Task: estimate the ωB97M(2) with measured sublimation enthalpies result for the reaction Ru(EtCp)2(g) + 14 (CH3)2NNH2(g) → Ru(s) + 14 CH3NCH2(g) + 14 HCN(g) + 23 H2(g) (remark: the same calculation in ωB97M-V missed its lab check).
Answer: ΔH(298 K) of reaction 19.67 eV